According to r2SCAN-D4//rev-vdW-DF2, solid Ca(C14H23)2(thf) (C14H23 has SMILES CC(C)c1cc(C(C)C)c(C(C)C)[cH-]1) (molecular crystal, sp. gr. C2/c, Z(primitive) = 2, assumed isotypic with the Sr analogue) (remark: the same calculation in rev-vdW-DF2 missed its lab check on differences between like compounds) has a solid-to-gas enthalpy change at 298 K of 148.0 kJ mol⁻¹.
According to DD-PBE0 on HSE06 geometries, a magnesium–magnesium defect pair (Mg_Al–Mg_Al) in w-AlN (charge +1, spin 3/2, about C1 symmetry, nucleus: Mg with 4 N at 1.97 to 2.12 Å, part of the defect, 2.09 Å from the atom with the most spin) has a ²⁵Mg quadrupolar coupling constant C_Q of -17.5 MHz and a Voronoi atomic spin population ρ of 0.045 electrons.
According to HSE06 on r2SCAN geometries, an In atom (neighbours O at 2.06, 2.08, 2.12, 2.22, 2.41 and 2.44 Å; nearest metal Zn at 2.99 Å; 5.47 Å from the defect) at an O vacancy holding one H (charge 0; as H on metal; the missing O was bonded to 1 In, 1 Ga and 1 Zn; nearest metals Ga at 1.3 Å, Zn at 2.2 Å, In at 2.3 Å, In at 3.1 Å and Ga at 3.5 Å) in a-InGaZnO₄ model prepared by cooling at 270 K/ps (remark: a learned potential made the glass; it may ionize in a larger cell; this form is never the stable one in HSE06) has a spin-up minus spin-down s-electron count in the atomic PAW sphere of 0.002 electrons, a p-orbital spin population in the atom's PAW sphere of 0.000 electrons and a d contribution to the atomic spin moment inside the PAW sphere of 0.000 electrons.
At the r2SCAN + T-matrix and Boltzmann transport level, lanthanum substituting for indium in cubic In₂O₃ (C2 site of the In sublattice, net charge +2, 1x10^20 defects per cm^3, ignoring scattering by free electrons and holes) (remark: this method missed its lab check on dopants that give free carriers; the defect's scattering is probably a little low; rough, as an atom is too loosely held to be harmonic) shows a lattice thermal conductivity (LTC) at T = 200 K of 9.91 W/m-K, a lattice thermal conductivity (LTC) at T = 400 K of 5.99 W/m-K and a lattice thermal conductivity (LTC) at T = 600 K of 4.54 W/m-K.
According to ωB97X-D3(BJ), the gas-phase reaction of Pt(CH₃)₂(CO)₂ with HBr giving the oxidative-addition product PtH(CH₃)₂Br(CO)₂ has a Hirshfeld atomic charge on platinum in reactant 1 of 0.27 e, a separation between the Br and H atoms of the second reactant's reacting bond of 1.42 Å, a Br–H Mayer bond order in the second reactant (reacting bond) of 0.99 and a bromine partial charge in reactant 2 (Hirshfeld scheme) of -0.10 e.
According to LDA on r2SCAN+rVV10 geometries, a short-circuited capacitor of tetragonal P4mm PbTiO₃ (001) between a SrO-terminated SrRuO₃(001) bottom electrode and a SrO-terminated SrVO₃(001) top electrode (17 cation planes thick, ending in TiO2, cubic perovskite SrRuO3 and cubic perovskite SrVO3 strained to fit the film, abrupt single-domain model, polarized away from the top interface) (remark: the same calculation in HSE06 missed its lab check; carriers spilled into the film in r2SCAN+rVV10, so barriers and fields reflect a pinned band edge, not the interface) has an electron barrier Φ_e at the interface with negative bound polarization charge of 0.74 eV, an n-type Schottky barrier with polarisation pointing towards the interface of -0.30 eV, a hole barrier height for polarization directed away from the interface of 0.82 eV and a Schottky barrier for holes Φ_Bp (P toward the contact) of 1.85 eV.
According to RPBE//rev-vdW-DF2, splitting of SiCl₂N(CH₃)₂* into N(CH₃)₂* + SiCl₂* on the mixed cobalt/silicon-terminated CoSi₂(110) surface has a transition-state energy relative to the adsorbed reactant of 0.71 eV.
At the r2SCAN+rVV10 level, an Os adatom on Ni(100) (remark: this method missed its lab check on barriers) shows an E_a for hopping along the fast-diffusion direction of 1.095 eV and an E_a (exchange mechanism, adatom with surface atom) of 1.028 eV.